DFT results

HSE06 on r2SCAN geometries run on a-InGaZnO4, O atom (neighbours Ga at 1.83 Å (which has 3 O), Zn at 1.91 Å (4 O), Zn at 1.97 Å (4 O); 3.16 Å from the defect) at an O vacancy holding one H (charge 0; as H on metal; the missing O was bonded to 1 Ga and 2 Zn; nearest metals Ga at 1.9 Å, Zn at 1.9 Å, Zn at 2.2 Å, Zn at 3.4 Å and Ga at 3.8 Å) (remark: not checked against measurements; a learned potential made the glass; it may ionize in a larger cell; this form is never the stable one in HSE06) finished: isotropic ¹⁷O hyperfine coupling = -88.0 MHz, principal ¹⁷O hyperfine value (smallest in size) = -78.0 MHz, principal ¹⁷O hyperfine value (middle in size) = -79.0 MHz, principal ¹⁷O hyperfine value (largest in size) = -108 MHz
HSE06 on r2SCAN geometries run on amorphous Ga-Zn-O with Ga:Zn = 5:1, O atom (neighbours Ga at 1.79 Å (which has 3 O), Ga at 1.92 Å (5 O), Ga at 2.02 Å (5 O); 3.16 Å from the defect) at an O vacancy with one H 2.2 Å away (charge 0; as H on metal; the missing O was bonded to 2 Ga and 1 Zn; the metals nearest to the vacant site are Ga at 1.8 Å, Ga at 2.0 Å, Zn at 2.4 Å, Ga at 3.1 Å and Ga at 3.1 Å) (remark: not checked against measurements; a learned potential made the glass; this form is never the stable one in HSE06) finished: isotropic ¹⁷O hyperfine coupling = -32.3 MHz, principal ¹⁷O hyperfine value (smallest in size) = -15.4 MHz, principal ¹⁷O hyperfine value (middle in size) = -16.3 MHz, principal ¹⁷O hyperfine value (largest in size) = -65.3 MHz
HSE06 on r2SCAN geometries run on amorphous 3:2:1 indium-gallium-zinc oxide, O atom (neighbours Ga at 1.85 Å (which has 3 O), Ga at 1.92 Å (4 O), Zn at 2.48 Å (5 O), In at 2.49 Å (6 O); 2.53 Å from the defect) at an O vacancy with one H 3.4 Å away (charge 0; as H on metal; the missing O was bonded to 2 In and 2 Ga; the metals nearest to the vacant site are Ga at 1.9 Å, In at 2.0 Å, Zn at 2.2 Å, Ga at 2.9 Å and Zn at 3.7 Å) (remark: not checked against measurements; a learned potential made the glass; this form is never the stable one in HSE06) finished: isotropic ¹⁷O hyperfine coupling = -46.2 MHz, principal ¹⁷O hyperfine value (smallest in size) = -34.8 MHz, principal ¹⁷O hyperfine value (middle in size) = -35.2 MHz, principal ¹⁷O hyperfine value (largest in size) = -68.7 MHz